Simulation summary

[DFT (PBEsol)] GeSnC2 (P-4m2): wavenumber of the lowest-lying optical phonon at the Brillouin zone centre (negative if imaginary) = 167.2 cm-1, lattice thermal conductivity at 300 K, averaged over x, y and z = 119.6 W/(m K), κL perpendicular to c at 300 K = 128.6 W/(m K), c-axis lattice thermal conductivity at 300 K = 101.5 W/(m K), average lattice thermal conductivity of the isotopically pure crystal at 300 K = 240.8 W/(m K)
[DFT-LDA] L10 PtZn: wavenumber of the lowest-lying optical phonon at the Brillouin zone centre (negative if imaginary) = 163.9 cm-1